r2SCAN meta-GGA run on KTa2Nb2O6 [P4/mmm] finished: magnetic moment = 0.00 μB per atom
r2SCAN+rVV10 run on Ga3GeAs4 [I-42m] finished: magnetic moment = 0.00 μB per atom
SCAN run on Ruddlesden–Popper Zr2Ba3O7 finished: magnetic moment = 0.00 μB per atom
r2SCAN meta-GGA run on Rh3Mg [Pm-3m, cubic] finished: magnetic moment = 0.00 μB per atom